Relaxed structures from a DFT study of Mg on In's site next to N on O's site in In2O3 (Ia-3); on the In site with 6 O at a mean 2.19 Å

They can include metastable forms, forms that only their symmetry keeps from distorting, and reference structures, such as a clean host or a free molecule. Many lattices were held, and may come from another functional. Learned potentials proposed many of the starting structures, and made any amorphous part.

A supercell with the defect (63 In, 1 Mg, 1 N and 95 O atoms, charge +2, net moment 2 μB), relaxed in HSE06:
160
Lattice="0 -10.157 -10.157 0 -10.157 10.157 -10.157 0 10.157" pbc="T T T"
In -2.173 -10.148 -7.633
In 0.001 -7.611 -7.27
O -0.96 -11.57 -6.416
O -1.438 -8.822 -6.029
In -2.491 -12.382 -5.106
O -1.408 -13.901 -4.097
O -3.732 -8.797 -4.085
O -4.063 -11.587 -3.769
O -1.335 -11.133 -3.653
O -0.962 -6.497 -3.736
N -6.239 -9.67 -3.081
In -2.156 -15.269 -2.54
In -2.859 -10.154 -2.543
In -2.158 -5.046 -2.541
In -4.931 -12.833 -2.3
O -6.357 -10.517 -2.161
O -3.693 -14.303 -1.407
O -1.337 -9.183 -1.424
O -0.967 -13.812 -1.343
O -4.066 -8.733 -1.307
O -0.948 -3.637 -1.339
O -1.406 -16.586 -0.965
O -3.783 -11.512 -1.004
O -1.408 -6.414 -0.984
In -5.076 -15.222 0.013
In -2.532 -13.043 0.003
In -10.154 -10.148 0.023
In -2.49 -7.931 0.027
In -0.01 -5.089 0.001
In -2.538 -2.875 -0.008
In -7.704 -12.413 0.068
In -4.959 -10.108 0.109
O -1.45 -11.488 0.941
O -6.474 -8.831 0.939
O -3.659 -16.568 0.981
O -3.651 -6.414 0.971
O -1.409 -1.343 0.968
O -6.07 -11.565 1.2
O -4.119 -13.794 1.33
O -0.958 -8.744 1.338
O -4.103 -3.652 1.338
O -0.977 -18.885 1.351
O -1.348 -14.26 1.419
O -6.428 -6.06 1.418
O -1.347 -4.108 1.417
O -8.825 -11.147 1.456
O -3.695 -9.144 1.478
In -0.002 -12.703 2.185
In -5.085 -7.586 2.207
In -0.027 -2.555 2.217
In -2.878 -15.235 2.539
In -7.288 -10.141 2.527
In -2.88 -5.077 2.539
In -2.17 -10.163 2.557
In -5.079 -12.698 2.865
In -0.022 -7.606 2.865
In -5.085 -2.565 2.87
O -3.745 -11.135 3.634
O -3.699 -1.005 3.607
O -4.115 -16.674 3.745
O -1.344 -16.207 3.655
O -6.42 -14.279 3.656
O -9.188 -13.811 3.739
O -0.976 -11.585 3.724
O -8.822 -9.18 3.652
O -6.058 -8.74 3.716
O -4.101 -6.503 3.739
O -1.345 -6.05 3.66
O -6.428 -4.097 3.655
O -6.497 -11.515 4.039
O -3.658 -13.901 4.095
O -1.407 -8.814 4.113
O -8.733 -6.418 4.108
O -3.652 -3.741 4.105
In -4.963 -0.038 4.977
In -2.521 -17.423 5.073
In -5.076 -15.248 5.064
In -7.613 -13.047 5.07
In -2.543 -12.356 5.077
In -10.145 -10.156 5.084
In -5.077 -10.156 5.065
In -7.617 -7.96 5.077
In -2.536 -7.28 5.084
In -5.081 -5.098 5.056
In -0.006 -5.071 5.078
In -7.634 -2.853 5.08
O -1.407 -13.885 6.042
O -8.716 -11.508 6.044
O -3.659 -8.817 6.048
O -6.457 -16.748 6.1
O -6.494 -6.427 6.052
O -6.046 -13.875 6.416
O -4.12 -11.59 6.407
O -9.177 -8.74 6.423
O -0.946 -6.522 6.417
O -6.035 -3.673 6.393
O -3.696 -16.169 6.486
O -8.799 -14.282 6.496
O -1.338 -11.119 6.507
O -6.413 -9.188 6.487
O -3.723 -6.043 6.501
O -8.799 -4.101 6.492
In -10.135 -12.701 7.278
In -5.074 -7.608 7.274
In -4.938 -17.652 7.363
In -7.272 -15.246 7.63
In -7.945 -10.156 7.615
In -2.891 -10.156 7.617
In -7.276 -5.067 7.6
In -10.139 -17.773 7.967
In -5.074 -12.703 7.958
In -10.136 -7.612 7.954
O -8.799 -16.212 8.739
O -3.723 -14.266 8.732
O -6.413 -11.124 8.744
O -1.338 -9.197 8.729
O -8.8 -6.03 8.74
O -6.032 -16.642 8.835
O -9.176 -11.572 8.81
O -4.121 -8.72 8.825
O -6.046 -6.43 8.815
O -9.095 -1.441 8.843
O -6.458 -3.547 9.122
O -8.766 -18.992 9.178
O -6.494 -13.886 9.18
O -3.659 -11.494 9.184
O -8.717 -8.804 9.187
In -7.632 -17.456 10.148
In -10.145 -10.157 10.148
In -10.151 -15.237 10.161
In -5.079 -15.217 10.173
In -7.617 -12.353 10.154
In -5.078 -10.156 10.167
In -2.543 -7.957 10.156
In -7.615 -7.266 10.164
O -8.735 -13.894 11.123
O -8.751 -3.778 11.15
O -6.499 -8.797 11.19
O -9.183 -16.664 11.499
O -6.059 -11.572 11.514
O -9.188 -6.507 11.498
O -8.826 -11.133 11.58
O -3.745 -9.177 11.598
O -6.42 -6.033 11.576
In -5.079 -7.615 12.37
In -7.964 -15.235 12.694
In -7.287 -10.171 12.706
In -7.967 -5.082 12.699
O -8.822 -9.171 13.786
O -9.184 -13.805 13.889
O -6.067 -8.742 14.024
O -8.749 -6.388 14.249
O -6.475 -11.483 14.288
In -10.149 -15.231 15.227
In -10.152 -10.168 15.216
In -7.697 -7.911 15.181
O -8.765 -11.481 16.219
O -9.096 -8.724 16.56
In -10.139 -12.702 17.426
Mg -8.452 -10.165 17.783
